Simulation summary

In₄P₂AsSb [R3m, no. 160], +0.8% biaxial strain in the (0001) plane; PBE+D3; cell volume per atom 29.6 Å³ per atom
NaFeSn₂O₆ [C2/c, no. 15], +0.8% biaxial strain in the (001) plane; PBEsol (remark: not the ground state); cell volume per atom 14.0 Å³ per atom
WNbCN [Pm]; LDA; formation energy -0.51 eV/atom
Nb₂MnCoSb₂ [R3m, no. 160]; PBE; me* 0.30 m_0